Relaxed structures from a DFT study of Sn on Ga's site in GaAl3P4 (P-43m)

They can include metastable forms and reference structures, such as a clean host or a free molecule. Learned potentials proposed many of the starting structures, and made any amorphous part.

A periodic cell (Al18Ga5P24Sn, charge +1), relaxed in r2SCAN:
48
Lattice="-5.4726 -5.4726 5.4726 -5.4726 5.4726 5.4726 -5.4726 0 -10.9453" pbc="T T T"
P -6.829 1.36 -6.844
Al -8.169 -2.702 -5.491
Ga -5.463 -0.001 -5.471
Al -8.173 2.709 -5.449
P -6.831 -1.356 -4.099
P -9.573 1.364 -4.108
P -9.498 -4.033 -4.033
Al -13.646 0.025 -2.769
Al -2.773 -0.022 -2.775
Al -10.958 -2.702 -2.705
Al -8.204 0.004 -2.735
Al -10.915 2.708 -2.706
Al -5.472 2.734 -2.735
P -6.832 -4.092 -1.364
P -9.567 -1.358 -1.363
P -4.112 -1.367 -1.373
P -12.307 1.36 -1.359
P -6.842 1.375 -1.375
P -9.571 4.106 -1.365
Al -8.207 -2.733 -0.003
Ga -10.93 0.001 0.01
Ga -5.485 0.001 -0.018
Al -8.207 2.731 -0.003
P -9.583 -4.092 1.358
P -12.302 -1.367 1.367
P -6.847 -1.356 1.357
P -1.443 -1.442 1.442
P -9.574 1.375 1.368
P -4.109 1.359 1.352
P -6.843 4.106 1.359
Al -5.457 -2.701 2.698
Al -8.211 0.005 2.729
Al -10.943 2.735 2.729
Al -5.5 2.708 2.7
Al -13.642 -0.022 2.769
Al -2.768 0.025 2.762
P -6.917 -4.032 4.026
P -9.584 -1.356 4.092
P -4.111 -1.371 4.11
P -6.842 1.366 4.101
Al -8.242 2.71 5.443
Al -8.246 -2.702 5.484
Ga -10.952 -0.001 5.465
Ga -5.471 0.008 5.468
P -6.831 -1.371 6.828
P -9.586 1.36 6.839
P -9.498 -1.443 9.496
Sn -10.943 -0.001 10.941

A periodic cell (Al18Ga5P24Sn, charge -1), relaxed in r2SCAN with forces of up to 0.12 eV/Å left:
48
Lattice="-5.4726 -5.4726 5.4726 -5.4726 5.4726 5.4726 -5.4726 0 -10.9453" pbc="T T T"
P -6.95 -1.525 -9.317
Al -8.24 0.021 -8.156
P -9.583 -1.36 -6.825
P -6.802 1.339 -6.837
Al -8.258 -2.782 -5.451
Ga -5.467 -0.034 -5.48
Al -8.12 2.683 -5.43
P -9.682 -4.202 -4.203
P -12.298 -1.352 -4.105
P -6.857 -1.392 -4.108
P -9.564 1.356 -4.095
P -4.125 1.361 -4.114
Al -10.932 -2.78 -2.782
Al -13.634 0.028 -2.763
Al -5.472 -2.737 -2.735
Al -8.201 -0.01 -2.733
Al -2.728 0.03 -2.724
Al -10.899 2.678 -2.645
P -14.798 -1.514 -1.47
P -6.888 -4.086 -1.393
P -9.588 -1.383 -1.391
P -4.09 -1.362 -1.37
P -6.838 1.384 -1.382
P -9.537 4.092 -1.35
P -12.308 1.344 -1.321
Al -8.233 -2.733 -0.006
Ga -10.945 -0.03 0.01
Ga -5.468 0.015 -0.04
Al -8.182 2.735 0.023
P -6.849 -1.323 1.315
P -4.101 1.359 1.347
P -12.301 -1.369 1.399
P -9.571 1.366 1.369
P -6.83 4.118 1.393
Al -10.931 -2.732 2.742
Al -5.462 -2.638 2.674
Al -13.734 0.023 2.689
Al -8.191 0.008 2.748
Al -5.446 2.743 2.744
P -6.991 -3.815 3.957
P -9.614 -1.313 4.108
P -6.824 1.378 4.119
Sn -5.911 5.047 5.043
Al -8.267 -2.636 5.495
Ga -11.001 0.024 5.458
Ga -5.475 -0.015 5.468
Al -8.204 2.742 5.493
P -9.607 1.363 6.837

A periodic cell (Al18Ga5P24Sn, charge -3), relaxed in r2SCAN:
48
Lattice="-5.4726 -5.4726 5.4726 -5.4726 5.4726 5.4726 -5.4726 0 -10.9453" pbc="T T T"
Al -8.242 0.015 -8.174
P -6.806 1.326 -6.85
Al -8.25 -2.783 -5.459
Ga -5.467 -0.033 -5.493
Al -8.113 2.659 -5.437
P -9.659 -4.157 -4.169
P -12.292 -1.353 -4.115
P -6.857 -1.389 -4.111
P -9.566 1.363 -4.097
P -4.129 1.351 -4.124
P -12.444 3.914 -3.844
Al -10.939 -2.782 -2.765
Al -13.637 0.02 -2.767
Al -5.482 -2.734 -2.74
Al -8.199 -0.001 -2.736
Al -2.733 0.017 -2.73
Al -10.912 2.659 -2.646
P -14.773 -1.56 -1.499
P -6.89 -4.082 -1.386
P -9.587 -1.372 -1.392
P -4.084 -1.372 -1.374
P -6.836 1.376 -1.386
P -9.537 4.083 -1.355
P -12.321 1.341 -1.319
Al -8.244 -2.726 -0.009
Ga -10.95 -0.021 0.017
Ga -5.465 -0.005 -0.043
Al -8.189 2.731 0.018
P -6.854 -1.321 1.315
P -4.102 1.362 1.337
P -12.311 -1.369 1.403
P -9.572 1.358 1.378
P -6.834 4.11 1.401
Al -10.936 -2.733 2.732
Al -5.467 -2.638 2.676
Al -13.732 0.036 2.7
Al -5.436 2.738 2.745
Al -8.193 -0.016 2.756
P -7.038 -3.788 3.914
P -4.117 -1.358 4.113
P -9.626 -1.313 4.113
P -6.828 1.38 4.114
Sn -5.783 5.186 5.148
Al -8.263 -2.631 5.493
Ga -11.009 0.011 5.463
Ga -5.471 -0.002 5.468
Al -8.207 2.731 5.5
P -9.613 1.354 6.839

A periodic cell (Al18Ga5P24Sn, charge -3, atomic moments summing to 0.5 μB), relaxed in r2SCAN with forces of up to 0.11 eV/Å left:
48
Lattice="-5.4726 -5.4726 5.4726 -5.4726 5.4726 5.4726 -5.4726 0 -10.9453" pbc="T T T"
Al -8.248 0.007 -8.152
P -6.795 1.323 -6.847
Al -8.246 -2.765 -5.457
Ga -5.457 -0.045 -5.486
Al -8.131 2.666 -5.458
P -9.646 -4.166 -4.169
P -12.295 -1.354 -4.121
P -6.85 -1.39 -4.11
P -9.567 1.354 -4.097
P -4.129 1.374 -4.13
P -12.479 3.889 -3.814
Al -10.937 -2.764 -2.777
Al -13.627 0.018 -2.766
Al -5.463 -2.732 -2.734
Al -8.211 -0.025 -2.741
Al -2.741 0.047 -2.743
Al -10.921 2.658 -2.644
P -14.785 -1.562 -1.527
P -6.883 -4.081 -1.393
P -9.595 -1.386 -1.393
P -4.074 -1.362 -1.377
P -6.85 1.385 -1.392
P -9.542 4.077 -1.36
P -12.308 1.324 -1.307
Ga -5.461 0.025 -0.061
Al -8.226 -2.72 -0.007
Ga -10.944 -0.051 0.033
Al -8.186 2.734 0.028
P -6.847 -1.301 1.304
P -4.09 1.355 1.335
P -12.328 -1.389 1.395
P -9.574 1.369 1.376
P -6.836 4.114 1.401
Al -10.937 -2.727 2.74
Al -5.477 -2.636 2.67
Al -13.724 0.008 2.703
Al -8.193 0.017 2.748
Al -5.439 2.716 2.722
P -7.024 -3.793 3.918
P -4.127 -1.36 4.127
P -9.627 -1.301 4.104
P -6.826 1.39 4.115
Sn -5.761 5.185 5.197
Al -8.268 -2.638 5.474
Ga -11.009 0.03 5.469
Ga -5.474 -0.009 5.472
Al -8.221 2.718 5.501
P -9.614 1.358 6.849

A periodic cell (Al18Ga5P24Sn, charge -2, atomic moments summing to 0.2 μB), relaxed in r2SCAN:
48
Lattice="-5.4726 -5.4726 5.4726 -5.4726 5.4726 5.4726 -5.4726 0 -10.9453" pbc="T T T"
Al -8.243 0.005 -8.17
P -6.806 1.321 -6.849
Al -8.247 -2.775 -5.466
Ga -5.466 -0.041 -5.493
Al -8.115 2.664 -5.438
P -9.653 -4.165 -4.167
P -12.3 -1.358 -4.116
P -6.856 -1.392 -4.111
P -9.564 1.355 -4.099
P -4.136 1.36 -4.129
P -12.431 3.922 -3.851
Al -10.949 -2.774 -2.765
Al -13.639 0.011 -2.764
Al -5.474 -2.736 -2.738
Al -8.203 -0.009 -2.738
Al -2.746 0.033 -2.743
Al -10.908 2.663 -2.65
P -14.79 -1.549 -1.483
P -6.886 -4.083 -1.388
P -9.59 -1.377 -1.391
P -4.078 -1.368 -1.372
P -6.84 1.378 -1.386
P -9.537 4.079 -1.354
P -12.319 1.337 -1.324
Al -8.239 -2.73 -0.009
Ga -10.951 -0.025 0.014
Ga -5.466 0.009 -0.045
Al -8.185 2.728 0.024
P -6.854 -1.317 1.311
P -4.098 1.359 1.339
P -12.306 -1.372 1.398
P -9.573 1.361 1.374
P -6.834 4.114 1.406
Al -10.936 -2.736 2.737
Al -5.476 -2.639 2.669
Al -13.725 0.016 2.702
Al -5.437 2.731 2.738
Al -8.193 0 2.751
P -7.035 -3.797 3.918
P -4.121 -1.364 4.114
P -9.625 -1.309 4.106
P -6.827 1.384 4.117
Sn -5.759 5.212 5.181
Al -8.273 -2.634 5.483
Ga -11.005 0.02 5.464
Ga -5.473 -0.01 5.469
Al -8.214 2.726 5.502
P -9.613 1.356 6.845

A periodic cell (Al18Ga5P24Sn, atomic moments summing to 0.3 μB), relaxed in r2SCAN:
48
Lattice="-5.4726 -5.4726 5.4726 -5.4726 5.4726 5.4726 -5.4726 0 -10.9453" pbc="T T T"
P -6.838 1.345 -6.849
Al -8.192 -2.718 -5.503
Ga -5.474 -0.024 -5.481
Al -8.187 2.693 -5.464
P -6.846 -1.369 -4.108
P -9.58 1.358 -4.108
P -4.123 1.367 -4.127
P -9.502 -4.03 -4.024
Al -2.788 -0.034 -2.782
Al -10.977 -2.717 -2.716
Al -8.212 -0.011 -2.739
Al -10.938 2.693 -2.717
Al -5.478 2.732 -2.741
P -6.846 -4.104 -1.366
P -9.582 -1.367 -1.371
P -4.12 -1.383 -1.381
P -12.316 1.348 -1.358
P -6.85 1.364 -1.383
P -9.582 4.087 -1.372
Al -8.219 -2.734 -0.007
Ga -10.943 -0.02 0.01
Ga -5.495 -0.018 -0.028
Al -8.216 2.724 -0.007
P -4.123 1.346 1.339
P -12.32 -1.382 1.366
P -6.857 -1.366 1.355
P -9.586 1.363 1.364
P -6.857 4.092 1.36
Al -5.465 -2.717 2.699
Al -8.225 -0.01 2.723
Al -2.774 0.023 2.748
Al -10.958 2.73 2.725
Al -5.5 2.692 2.696
Al -13.656 -0.035 2.765
P -6.946 -4.026 4.008
P -4.024 4.008 4.007
P -9.595 -1.364 4.094
P -4.12 -1.372 4.099
P -6.857 1.361 4.092
Al -8.251 2.693 5.449
Sn -5.479 -5.459 5.456
Al -8.251 -2.714 5.487
Ga -10.969 -0.018 5.462
Ga -5.479 0.016 5.461
P -6.839 -1.369 6.821
P -9.604 1.346 6.833
P -6.93 4.014 6.912
Al -8.186 0.023 8.175

A periodic cell (Al18Ga5P24Sn, charge -1), relaxed in r2SCAN with forces of up to 0.13 eV/Å left:
48
Lattice="-5.4726 -5.4726 5.4726 -5.4726 5.4726 5.4726 -5.4726 0 -10.9453" pbc="T T T"
P -6.832 1.342 -6.847
Al -8.201 -2.721 -5.508
Ga -5.473 -0.037 -5.483
Al -8.19 2.686 -5.474
P -6.851 -1.371 -4.111
P -9.577 1.363 -4.103
P -4.122 1.362 -4.132
P -9.491 -4.012 -4.002
Al -2.791 -0.038 -2.784
Al -10.986 -2.716 -2.718
Al -5.488 -2.736 -2.75
Al -8.213 -0.02 -2.737
Al -10.952 2.691 -2.723
Al -5.476 2.735 -2.742
P -6.844 -4.108 -1.364
P -9.587 -1.366 -1.368
P -4.118 -1.39 -1.382
P -12.318 1.349 -1.353
P -6.847 1.355 -1.385
P -9.582 4.08 -1.374
Al -8.219 -2.726 -0.009
Ga -10.948 -0.028 0.014
Ga -5.493 -0.031 -0.028
Al -8.215 2.726 -0.007
P -4.126 1.347 1.336
P -12.325 -1.387 1.37
P -6.857 -1.368 1.359
P -9.588 1.358 1.365
P -6.857 4.085 1.364
Al -5.461 -2.722 2.708
Al -8.23 -0.018 2.723
Al -2.768 0.031 2.741
Al -5.49 2.686 2.703
Al -13.655 -0.04 2.771
P -6.965 -4.01 3.998
P -4.011 3.997 3.995
P -9.596 -1.367 4.098
P -4.118 -1.362 4.096
P -6.864 1.363 4.088
Sn -5.467 -5.423 5.446
Al -8.245 -2.715 5.497
Ga -10.97 -0.028 5.466
Ga -5.476 0.037 5.458
Al -8.244 2.689 5.46
P -6.835 -1.357 6.819
P -9.607 1.346 6.833
P -6.928 4.018 6.907
Al -8.187 0.032 8.176

A periodic cell (Al36Ga11P48Sn, charge +1), relaxed in r2SCAN:
96
Lattice="5.4726 10.9453 5.4726 5.4726 5.4726 -10.9453 -5.4726 10.9453 -5.4726" pbc="T T T"
Al 0.025 13.647 -13.644
P 1.369 15.049 -12.305
Al 2.701 8.247 -10.926
Ga 0 10.95 -10.945
Al 2.742 13.677 -10.937
Ga -0.001 16.419 -10.937
Al 2.734 19.152 -10.936
P 4.107 9.58 -9.578
P 1.37 12.313 -9.576
P -1.37 15.048 -9.575
P 4.104 15.052 -9.577
P 1.369 17.786 -9.574
P 4.102 20.525 -9.578
Al 2.701 5.491 -8.171
Al 0.003 8.212 -8.206
Al 5.455 8.247 -8.17
Al 2.735 10.946 -8.206
Al -2.698 10.964 -8.244
Al 0.007 13.683 -8.212
Al 5.465 13.677 -8.213
Al 2.733 16.413 -8.209
Al 5.464 19.152 -8.212
Al 2.731 21.882 -8.209
P 6.828 20.53 -6.851
P 4.102 6.844 -6.84
P 1.371 9.575 -6.843
P 6.847 9.589 -6.826
P -1.367 12.317 -6.843
P 4.101 12.316 -6.844
P 1.37 15.045 -6.843
P 6.833 15.049 -6.842
P 4.099 17.787 -6.848
P 1.365 20.52 -6.842
P 4.092 23.255 -6.839
Al 2.739 2.739 -5.469
Ga 0 5.477 -5.473
Al 2.733 8.21 -5.466
Ga 0.009 10.946 -5.474
Ga 5.462 10.947 -5.466
Al 8.172 13.648 -5.495
Al -2.697 13.72 -5.49
Al 2.736 13.679 -5.474
Ga 0.007 16.42 -5.483
Ga 5.463 16.421 -5.474
Al 2.735 19.153 -5.481
Al -2.699 8.175 -5.447
P 1.37 6.84 -4.103
P -1.359 9.577 -4.103
P 4.102 9.573 -4.103
P 1.371 12.313 -4.105
P 6.834 12.31 -4.096
P 4.104 15.048 -4.108
P -1.353 15.061 -4.099
P 1.377 17.782 -4.112
P 6.842 17.788 -4.105
P 4.113 20.514 -4.116
P -4.023 12.39 -4.023
P 9.504 14.975 -4.029
Al 0.02 2.775 -2.772
Al -0.022 19.121 -2.773
Al -2.732 5.47 -2.732
Al 2.74 5.473 -2.738
Al 0.009 8.205 -2.731
Al 5.472 8.206 -2.737
Al -2.698 10.918 -2.698
Al 2.736 10.94 -2.74
Al 0.009 13.679 -2.738
Al 5.464 13.68 -2.737
Al 2.736 16.409 -2.741
P 1.368 4.108 -1.366
P -1.372 6.846 -1.372
P 4.102 6.843 -1.372
P 1.369 9.579 -1.369
P -1.364 12.324 -1.364
P 4.097 12.314 -1.374
P 6.83 15.041 -1.36
P 1.368 15.052 -1.371
P -1.372 17.785 -1.372
P 4.107 17.782 -1.381
P 1.444 20.448 -1.442
Sn 0 0.006 0
Ga 0 5.482 0
Al 2.732 8.204 -0.007
Ga -0.001 10.943 -0.001
Ga 5.472 10.948 -0.009
Al 2.733 13.679 -0.008
Ga -0.001 16.412 -0.001
P 1.37 6.845 1.37
P 4.104 9.577 1.359
P 1.362 12.32 1.362
P 6.841 12.315 1.369
P 4.094 15.058 1.355
P 1.37 17.783 1.37
Al 2.732 5.47 2.731
Al 2.699 10.917 2.699
P 4.022 12.392 4.022

A periodic cell (Al36Ga11P48Sn, atomic moments summing to 0.3 μB), relaxed in r2SCAN:
96
Lattice="5.4726 10.9453 5.4726 5.4726 5.4726 -10.9453 -5.4726 10.9453 -5.4726" pbc="T T T"
P 1.456 17.893 -14.959
Al 2.765 16.405 -13.651
Al 0 13.648 -13.644
P 4.096 12.319 -12.32
P 1.363 15.052 -12.318
P 4.11 17.796 -12.306
P 4.098 23.273 -12.317
Al 2.71 8.236 -10.928
Al 2.734 13.681 -10.944
Ga -0.003 16.419 -10.941
Al 2.732 19.155 -10.939
P 4.098 9.587 -9.575
P 1.369 12.315 -9.582
P 6.841 12.315 -9.574
P 4.099 15.049 -9.578
P -1.374 15.051 -9.579
P 1.369 17.789 -9.574
P 4.1 20.525 -9.576
Al -2.694 10.964 -8.259
Al 2.684 5.492 -8.164
Al -0.007 8.213 -8.208
Al 5.452 8.247 -8.177
Al 2.729 10.949 -8.207
Al 0.006 13.682 -8.221
Al 5.465 13.677 -8.213
Al 2.734 16.412 -8.211
Al 5.47 19.154 -8.213
Al 2.731 21.882 -8.207
Al 8.204 21.892 -8.212
P 1.372 15.041 -6.852
P 9.503 17.857 -6.913
P 6.843 20.525 -6.856
P 4.094 6.849 -6.839
P 1.366 9.578 -6.845
P 6.842 9.588 -6.832
P -1.369 12.323 -6.85
P 4.1 12.315 -6.841
P 6.836 15.047 -6.844
P 4.099 17.791 -6.848
P 1.366 20.521 -6.841
P 4.093 23.246 -6.829
Al 2.735 2.74 -5.477
Al -2.7 8.176 -5.47
Al 2.723 8.21 -5.465
Sn -5.452 10.902 -5.451
Ga 0.001 10.946 -5.474
Ga 5.459 10.936 -5.46
Al 8.159 13.645 -5.475
Al -2.708 13.719 -5.492
Al 2.736 13.68 -5.472
Ga 0.011 16.409 -5.484
Ga 5.466 16.418 -5.472
Al 2.738 19.157 -5.473
Ga 5.483 21.881 -5.478
P 1.362 6.843 -4.102
P -1.374 9.58 -4.108
P 4.091 9.569 -4.098
P 1.368 12.316 -4.103
P 6.821 12.3 -4.091
P 4.103 15.048 -4.104
P -1.361 15.06 -4.104
P 1.38 17.773 -4.123
P 6.834 17.793 -4.103
P 4.117 20.524 -4.119
P 9.444 14.959 -3.987
Al 0.015 2.763 -2.761
Al -0.005 19.117 -2.785
Al 2.737 5.477 -2.742
Al -0.001 8.208 -2.737
Al 5.471 8.207 -2.735
Al 2.732 10.94 -2.737
Al 0.003 13.683 -2.739
Al 5.471 13.684 -2.732
Al 2.736 16.41 -2.74
P 1.483 20.43 -1.5
P 1.368 4.115 -1.375
P 4.103 6.842 -1.37
P 1.366 9.576 -1.371
P 4.095 12.318 -1.373
P 1.367 15.052 -1.371
P 6.825 15.051 -1.353
P 4.115 17.773 -1.378
Ga -0.003 5.477 -0.001
Al 2.731 8.204 -0.005
Ga -0.001 10.937 0
Ga 5.471 10.946 -0.005
Al 2.732 13.681 -0.001
Ga -0.002 16.418 -0.001
Ga 5.465 16.408 0.013
P 4.101 9.575 1.364
P 1.361 12.315 1.362
P 6.841 12.32 1.363
P 4.088 15.053 1.372
P 1.365 17.801 1.366
Al 2.734 5.469 2.735
Al 2.706 10.924 2.707

A periodic cell (Al18Ga5P24Sn, charge +1), relaxed in HSE06:
48
Lattice="-5.4726 -5.4726 5.4726 -5.4726 5.4726 5.4726 -5.4726 0 -10.9453" pbc="T T T"
P -6.829 1.36 -6.844
Al -8.169 -2.702 -5.491
Ga -5.463 -0.001 -5.471
Al -8.173 2.709 -5.449
P -6.831 -1.356 -4.099
P -9.573 1.364 -4.108
P -9.498 -4.033 -4.033
Al -13.646 0.025 -2.769
Al -2.773 -0.022 -2.775
Al -10.958 -2.702 -2.705
Al -8.204 0.004 -2.735
Al -10.915 2.708 -2.706
Al -5.472 2.734 -2.735
P -6.832 -4.092 -1.364
P -9.567 -1.358 -1.363
P -4.112 -1.367 -1.373
P -12.307 1.36 -1.359
P -6.842 1.375 -1.375
P -9.571 4.106 -1.365
Al -8.207 -2.733 -0.003
Ga -10.93 0.001 0.01
Ga -5.485 0.001 -0.018
Al -8.207 2.731 -0.003
P -9.583 -4.092 1.358
P -12.302 -1.367 1.367
P -6.847 -1.356 1.357
P -1.443 -1.442 1.442
P -9.574 1.375 1.368
P -4.109 1.359 1.352
P -6.843 4.106 1.359
Al -5.457 -2.701 2.698
Al -8.211 0.005 2.729
Al -10.943 2.735 2.729
Al -5.5 2.708 2.7
Al -13.642 -0.022 2.769
Al -2.768 0.025 2.762
P -6.917 -4.032 4.026
P -9.584 -1.356 4.092
P -4.111 -1.371 4.11
P -6.842 1.366 4.101
Al -8.242 2.71 5.443
Al -8.246 -2.702 5.484
Ga -10.952 -0.001 5.465
Ga -5.471 0.008 5.468
P -6.831 -1.371 6.828
P -9.586 1.36 6.839
P -9.498 -1.443 9.496
Sn -10.943 -0.001 10.941

A periodic cell (Al18Ga5P24Sn, charge -1), relaxed in HSE06:
48
Lattice="-5.4726 -5.4726 5.4726 -5.4726 5.4726 5.4726 -5.4726 0 -10.9453" pbc="T T T"
P -6.942 -1.521 -9.314
Al -8.236 0.025 -8.155
P -9.574 -1.363 -6.824
P -6.796 1.345 -6.84
Ga -5.467 -0.036 -5.48
Al -8.269 -2.793 -5.439
Al -8.116 2.683 -5.425
P -9.713 -4.23 -4.236
P -12.297 -1.358 -4.095
P -6.86 -1.397 -4.109
P -9.571 1.356 -4.1
P -4.123 1.358 -4.114
Al -10.917 -2.791 -2.794
Al -13.633 0.031 -2.759
Al -5.471 -2.735 -2.734
Al -8.206 -0.01 -2.739
Al -2.72 0.035 -2.718
Al -10.896 2.678 -2.64
P -14.796 -1.512 -1.462
P -6.894 -4.086 -1.401
P -9.589 -1.385 -1.394
P -4.084 -1.361 -1.371
P -6.844 1.385 -1.387
P -9.529 4.096 -1.352
P -12.31 1.347 -1.315
Al -8.234 -2.734 -0.007
Ga -10.942 -0.031 0.015
Ga -5.468 0.019 -0.044
Al -8.181 2.737 0.026
P -6.85 -1.321 1.312
P -4.102 1.36 1.347
P -12.304 -1.363 1.407
P -9.567 1.365 1.375
P -6.828 4.12 1.398
Al -10.93 -2.732 2.741
Al -5.458 -2.633 2.673
Al -13.75 0.036 2.675
Al -5.443 2.745 2.747
Al -8.188 0.007 2.753
P -6.977 -3.811 3.968
P -9.618 -1.311 4.111
P -6.822 1.383 4.122
Sn -5.929 5.025 5.024
Al -8.266 -2.634 5.497
Ga -11.004 0.034 5.46
Ga -5.477 -0.023 5.468
Al -8.201 2.747 5.496
P -9.604 1.365 6.838

A periodic cell (Al18Ga5P24Sn, net moment 1 μB), relaxed in HSE06:
48
Lattice="-5.4726 -5.4726 5.4726 -5.4726 5.4726 5.4726 -5.4726 0 -10.9453" pbc="T T T"
P -6.827 1.358 -6.845
Al -8.177 -2.703 -5.494
Ga -5.461 -0.01 -5.478
Al -8.176 2.703 -5.461
P -6.835 -1.354 -4.101
P -9.57 1.37 -4.104
P -9.489 -4.013 -4.015
Al -2.775 -0.019 -2.777
Al -10.965 -2.702 -2.708
Al -5.476 -2.73 -2.744
Al -8.204 0.003 -2.734
Al -10.928 2.704 -2.712
P -6.835 -4.091 -1.361
P -9.572 -1.353 -1.364
P -4.107 -1.374 -1.379
P -12.31 1.362 -1.355
P -6.84 1.374 -1.378
P -9.568 4.098 -1.37
Al -8.209 -2.721 -0.004
Ga -10.936 -0.004 0.014
Ga -5.48 -0.007 -0.024
Al -8.207 2.735 -0.002
P -4.108 1.359 1.346
P -9.583 -4.093 1.351
P -12.311 -1.371 1.371
P -6.847 -1.353 1.358
P -9.576 1.375 1.371
P -6.846 4.101 1.365
Al -10.942 -2.73 2.736
Al -5.456 -2.703 2.701
Al -8.215 0.003 2.728
Al -5.488 2.701 2.701
Al -13.644 -0.019 2.771
Al -2.761 0.031 2.753
P -6.933 -4.014 4.014
P -9.585 -1.353 4.095
P -4.107 -1.364 4.103
P -6.847 1.37 4.096
Sn -5.463 -5.449 5.461
Al -8.242 -2.702 5.488
Ga -10.956 -0.006 5.469
Ga -5.468 0.023 5.464
Al -8.237 2.704 5.454
P -6.83 -1.361 6.826
P -9.589 1.36 6.839
P -6.916 4.026 6.914
Al -8.176 0.03 8.177
P -9.486 -1.458 9.483

A periodic cell (Al18Ga5P24Sn, charge -3), relaxed in HSE06:
48
Lattice="-5.4726 -5.4726 5.4726 -5.4726 5.4726 5.4726 -5.4726 0 -10.9453" pbc="T T T"
P -6.8 1.319 -6.853
P -9.576 -1.356 -6.821
Ga -5.455 -0.029 -5.49
Al -8.258 -2.802 -5.45
Al -8.106 2.651 -5.433
P -9.688 -4.188 -4.196
P -6.864 -1.384 -4.125
P -12.287 -1.349 -4.105
P -9.569 1.353 -4.101
P -4.115 1.353 -4.123
P -12.43 3.916 -3.83
Al -10.933 -2.796 -2.776
Al -13.644 0.025 -2.769
Al -5.495 -2.729 -2.743
Al -8.203 -0.004 -2.735
Al -2.727 0.018 -2.721
Al -10.905 2.65 -2.639
P -14.762 -1.56 -1.491
P -6.884 -4.09 -1.38
P -9.605 -1.368 -1.394
P -4.083 -1.379 -1.38
P -6.838 1.38 -1.392
P -9.53 4.092 -1.364
P -12.32 1.332 -1.315
Ga -5.464 -0.005 -0.052
Al -8.246 -2.722 -0.02
Ga -10.945 -0.013 0.035
Al -8.197 2.729 0.015
P -6.849 -1.327 1.307
P -4.111 1.368 1.333
P -12.316 -1.364 1.409
P -9.565 1.362 1.398
P -6.844 4.1 1.406
Al -10.934 -2.734 2.725
Al -5.458 -2.629 2.681
Al -13.737 0.053 2.691
Al -5.433 2.746 2.75
Al -8.184 -0.025 2.759
Al -2.774 0.019 2.765
P -7.036 -3.775 3.915
P -9.629 -1.315 4.112
P -6.835 1.393 4.112
Sn -5.794 5.18 5.135
Al -8.261 -2.623 5.497
Ga -11.009 0.002 5.474
Ga -5.479 0.001 5.46
Al -8.202 2.745 5.508
P -9.614 1.362 6.833

A periodic cell (Al18Ga5P24Sn, charge -2, net moment 1 μB), relaxed in HSE06 with forces of up to 0.12 eV/Å left:
48
Lattice="-5.4726 -5.4726 5.4726 -5.4726 5.4726 5.4726 -5.4726 0 -10.9453" pbc="T T T"
P -6.803 1.319 -6.852
P -9.586 -1.362 -6.826
Al -8.253 -2.789 -5.463
Ga -5.465 -0.042 -5.492
Al -8.111 2.659 -5.433
P -9.681 -4.192 -4.201
P -12.296 -1.356 -4.11
P -6.862 -1.395 -4.115
P -9.572 1.351 -4.102
P -4.127 1.352 -4.129
P -12.421 3.921 -3.841
Al -10.942 -2.787 -2.779
Al -13.641 0.013 -2.762
Al -5.48 -2.736 -2.736
Al -8.207 -0.009 -2.741
Al -2.735 0.038 -2.733
Al -10.903 2.66 -2.641
P -14.781 -1.55 -1.474
P -6.896 -4.086 -1.39
P -9.599 -1.378 -1.396
P -4.076 -1.368 -1.378
P -6.841 1.382 -1.395
P -9.528 4.085 -1.355
P -12.314 1.327 -1.319
Ga -5.464 0.012 -0.053
Al -8.241 -2.726 -0.01
Ga -10.944 -0.027 0.027
Al -8.185 2.725 0.026
P -6.848 -1.316 1.306
P -4.105 1.364 1.34
P -12.309 -1.372 1.407
P -9.568 1.361 1.387
P -6.837 4.113 1.407
Al -10.928 -2.737 2.733
Al -5.469 -2.634 2.67
Al -13.737 0.028 2.689
Al -5.435 2.739 2.742
Al -8.187 -0.007 2.757
Al -2.77 0.008 2.771
P -7.028 -3.782 3.922
P -9.631 -1.304 4.112
P -6.831 1.395 4.116
Sn -5.774 5.199 5.167
Al -8.273 -2.629 5.487
Ga -11.01 0.028 5.47
Ga -5.479 -0.008 5.463
Al -8.21 2.737 5.506
P -9.608 1.36 6.842

A periodic cell (Al18Ga5P24Sn, charge +1), relaxed in DD-RSH-CAM with forces of up to 0.11 eV/Å left:
48
Lattice="-5.4726 -5.4726 5.4726 -5.4726 5.4726 5.4726 -5.4726 0 -10.9453" pbc="T T T"
P -6.835 1.366 -6.85
Al -8.173 -2.703 -5.49
Ga -5.463 0 -5.475
Al -8.176 2.71 -5.45
P -6.833 -1.361 -4.099
P -9.573 1.37 -4.104
P -9.506 -4.037 -4.041
Al -13.65 0.026 -2.765
Al -2.766 -0.019 -2.772
Al -10.956 -2.703 -2.707
Al -8.204 0.004 -2.739
Al -10.92 2.71 -2.709
Al -5.472 2.734 -2.738
P -6.839 -4.092 -1.367
P -9.564 -1.359 -1.368
P -4.103 -1.371 -1.379
P -12.311 1.364 -1.361
P -6.846 1.378 -1.38
P -9.568 4.1 -1.371
Al -8.208 -2.733 -0.003
Ga -10.931 0 0.012
Ga -5.483 0 -0.02
Al -8.208 2.73 -0.003
P -9.577 -4.093 1.362
P -12.312 -1.371 1.372
P -6.851 -1.359 1.361
P -1.436 -1.436 1.434
P -9.569 1.378 1.374
P -4.104 1.364 1.355
P -6.846 4.1 1.364
Al -5.459 -2.703 2.7
Al -8.211 0.004 2.732
Al -10.944 2.734 2.731
Al -5.496 2.71 2.703
Al -13.648 -0.019 2.766
Al -2.765 0.025 2.758
P -6.909 -4.037 4.035
P -9.581 -1.362 4.092
P -4.105 -1.374 4.102
P -6.843 1.37 4.099
Al -8.239 2.711 5.445
Al -8.241 -2.703 5.485
Ga -10.951 0 5.466
Ga -5.471 0.004 5.469
P -6.836 -1.372 6.837
P -9.58 1.366 6.844
P -9.504 -1.437 9.504
Sn -10.943 -0.001 10.941
